Simulation summary

crystal	space group	case	lab value	functional	remark	work function [eV]
(010)-oriented Ba2Si3Ge surface	Imm2	d_slab = 4.7 Å	-	DFT-PBEsol	-	2.30
CdSe	Fm-3m	(110) surface, 9.9 Å film	-	DFT-PBE	-	4.85
(001)-oriented LaSbTe surface	P4/nmm	d_slab = 9.4 Å	-	DFT (LDA)	doubtful	5.53
(001)-oriented TiGeSi surface	C2/c	d_slab = 8.7 Å	-	DFT-PBEsol	-	3.91
(0001)-oriented C40 NbSi2 surface	P6_222	d_slab = 11.0 Å	NbSi2 (P6222): work function 4.2 eV	DFT-PBE	-	4.07
HfSnSe3Te	Cm	nanosheet, 1 layer thick	-	PBE+D3(BJ)	doubtful	5.36
SnSSe	-	As at the Se position in a sheet, 8.33% As-doped	-	DFT-PBE	doubtful	5.81
Ti3SnSe8	P-3m1	nanosheet, number of layers: 2	-	PBE+D3(BJ)	-	5.39